* Y3Au4Ga2 (space group C2/m), (001) surface, 7.7 Å film: DFT-PBEsol surface energy 1.2 J/m²
* HfTiZnGa (space group I-4m2), (100) surface, 8.2 Å film: DFT-PBEsol surface energy 1.8 J/m²
* NaMnSi2O6 (space group C2/c), (110) surface, 12.6 Å film: HISS (remark: doubtful: it includes the strain energy of another functional's geometry) surface energy 0.8 J/m²
* (110)-oriented Mo2Nb2CN3 surface (space group P2/m, #10), 7.6 Å film: HSEsol (remark: doubtful: it includes the strain energy of another functional's geometry) surface energy 2.8 J/m²